- Mg2RhNiSb2 (space group C2/c, No. 15), Bi_Sb, 1 out of 8: HISS average DOS within approximately ±0.4 eV of the Fermi level 0.325 states/eV per atom
- TaAu2Cu, (110)-cut slab, thickness ~8 Å, Li replacing the outermost Au atoms: hybrid DFT (HSE06) work function Φ 3.32 eV
- CoNiGe (space group Pmc21), (110) surface, 10.0 Å film: DFT (LDA) average DOS within approximately ±0.2 eV of the Fermi level 1.038 states/eV per atom, spin polarization P close to the Fermi level -25.96 %, maximum spin magnetic moment on a single atom 1.225 Bohr magnetons
- ZrTaPtGe2 (space group Cm, No. 8): DFT-PBEsol ΔHf -0.62 eV/atom
- Y6AsP4Bi (space group C2/m, No. 12): DFT (r2SCAN) mean nearest-neighbour (NN) distance of arsenic for a coordination number of 6 2.909 Å, mean nearest-neighbour (NN) distance of phosphorus for a coordination number of 6 2.878 Å
- half-Heusler ScRhTe, Ir_Rh, 1 out of 8: DFT-PBEsol substitution energy 0.60 eV
- BaMgO2 (space group Pnma, No. 62), (001)-oriented surface, slab thickness = 6.0 Å: HISS+SOC (remark: doubtful: it includes the strain energy of another functional's geometry) surface energy γ 0.87 J m⁻²
- Pt3Al (space group P4/mbm, No. 127), Lu_Pt (site 2 of 3), 1 out of 24: N12 average DOS within approximately ±0.4 eV of the Fermi level 0.451 states/eV per atom
- La3PtTe2 (space group I4/mmm): DFT (r2SCAN) a-axis lattice constant 4.573 Å, c 18.76 Å, D_calc 7.340 g cm⁻³, average distance from each atom to its closest neighbor 2.993 Å, shortest nearest-neighbor distance 2.735 Å
- LaRh2P2 (space group P4/nmm), (100) surface, 6.2 Å film: r2SCAN+SOC average DOS within approximately ±0.2 eV of the Fermi level 0.488 states/eV per atom
- Fr2KYBr6 (space group Fm-3m): DFT (r2SCAN) computed energy gap 4.86 eV
- NiC4N6 (space group P42/mnm), Ga substituting for Ni, 1 in 4: DFT (r2SCAN) a-axis lattice constant 6.685 Å, c 7.301 Å, average nearest-neighbor distance at the 6-coordinate dopant site 2.032 Å, change in cell volume per atom 1.004 %
- CaTaN2 (space group R-3m, No. 166), (10-10)-oriented surface, slab thickness = 5.4 Å: rev-vdW-DF2 surface energy γ 2.22 J m⁻²
- RuCo2Cu (space group I-4m2, No. 119), (100)-oriented surface, slab thickness = 3.5 Å: MACE-MPA-0 (machine-learned potential) surface energy γ 1.97 J m⁻²
- MnAgIn2Se4 (space group I-42m, No. 121), V_In^0, 32-atom cell, μi = μi(pure element): DFT-PBEsol defect formation enthalpy ΔHf -0.09 eV
- Ta3InB2 (space group P63/mmc, No. 194): vdW-DF3-opt2 average DOS within approximately ±0.4 eV of the Fermi level 0.296 states/eV per atom
- ZrSnS3Se (space group P1, No. 1), In_Sn (5-fold site), 1 out of 4: r2SCAN+rVV10 average DOS within approximately ±0.4 eV of the Fermi level 0.308 states/eV per atom
- Hg3Zn2Te5 (space group C2, No. 5): DFT-PBEsol ΔHf -0.24 eV/atom
- Cd2SeTe (space group P3m1, No. 156), S_Te, 1 out of 9: DFT (r2SCAN) substitution energy -0.54 eV
- InGaP2 (space group P3m1): DFT (r2SCAN) a-axis lattice constant 4.000 Å, c 6.621 Å
- NiAgCu3 (space group R3m), (11-20) surface, 7.8 Å film: DFT-PBEsol work function Φ 4.43 eV
- Ga3Al3As5Sb (space group Pm, No. 6), V_As^0 (site 2 of 5), 24-atom cell, μi = μi(pure element): hybrid DFT (HSE06) (remark: doubtful: it includes the strain energy of another functional's geometry) defect formation enthalpy ΔHf 3.56 eV
- CsSrBi (space group P4/nmm, No. 129): DFT-PBEsol Voigt–Reuss–Hill shear modulus 7.37 GPa, aggregate Young's modulus Y (VRH) 18.97 GPa, elastic stiffness c11 28.51 GPa, elastic stiffness c12 4.78 GPa, elastic stiffness c13 10.58 GPa
- Hf2Ni4ZnGa (space group P-3m1, No. 164): PET-OMat-S (machine-learned potential) lowest optical phonon frequency at Γ (imaginary shown as negative) 92.59 cm-1